Zn2HgLiF8 (Cmmm) was studied in HSE, where its theoretical direct band gap equals 1.42 eV and its theoretical E_g^SOC equals 1.41 eV. Within HSE, Sn2Pr2O7 (Fd-3m) (remark: 4f levels left out) is found to have a theoretical direct band gap of 4.38 eV, a theoretical E_g^SOC of 4.37 eV and a theoretical direct gap E_g,dir with spin-orbit coupling included of 4.37 eV. Within HSE, RuZn3Rb2F12 (R-3m) is found to have a theoretical direct band gap of 2.64 eV. MnGaPaO5 (C2/c) was studied in HSE, where its theoretical direct band gap equals 3.63 eV and its theoretical E_g^SOC equals 3.38 eV. BeIn2S4 (I-42m) was studied in HSE, where its theoretical direct band gap equals 2.75 eV and its theoretical E_g^SOC equals 2.74 eV. SnNi2BiO6 (R3) was studied in HSE, where its theoretical direct band gap equals 1.16 eV and its theoretical E_g^SOC equals 0.76 eV. ZnGeF4 (P-1) was studied in HSE, where its theoretical direct band gap equals 5.28 eV and its theoretical E_g^SOC equals 5.27 eV. Within HSE, BaYCuSe3 (Cmcm) is found to have a theoretical direct band gap of 2.09 eV and a theoretical E_g^SOC of 1.72 eV. C8H6N2S6 (P21/c) was studied in HSE, where its theoretical direct band gap equals 1.31 eV and its theoretical E_g^SOC equals 1.05 eV. Within GW (G₀W₀@r2SCAN), RbLiO (Pnma) is found to have a theoretical direct band gap of 4.87 eV, a quasiparticle weight at the valence band maximum of 0.75, a QP renormalization factor Z_CBM of 0.85, a theoretical E_g^SOC of 4.83 eV and a theoretical direct gap E_g,dir with spin-orbit coupling included of 4.86 eV. Within HSE, ordered SrSe0.75S0.25 (R-3m) is found to have a theoretical direct band gap of 3.70 eV, a theoretical E_g^SOC of 2.96 eV and a theoretical direct gap E_g,dir with spin-orbit coupling included of 3.59 eV. Within HSE, Al4SrTe7 (Pmn21) is found to have a theoretical direct band gap of 2.45 eV, a theoretical E_g^SOC of 2.25 eV and a theoretical direct gap E_g,dir with spin-orbit coupling included of 2.25 eV. Within HSE, Ga2AuAgS4 (I-4) is found to have a theoretical direct band gap of 1.59 eV, a theoretical E_g^SOC of 1.53 eV and a theoretical direct gap E_g,dir with spin-orbit coupling included of 1.53 eV. Rb2MgUTe4 (P2/m) was studied in HSE, where its theoretical direct band gap equals 1.95 eV. K2S2 (P-62m) was studied in GW (G₀W₀@r2SCAN), where its theoretical direct band gap equals 4.44 eV, its quasiparticle weight at the valence band maximum equals 0.79 and its QP renormalization factor Z_CBM equals 0.81. Sc2NaRbCl8 (R-3) was studied in HSE, where its theoretical direct band gap equals 6.11 eV and its theoretical E_g^SOC equals 6.09 eV.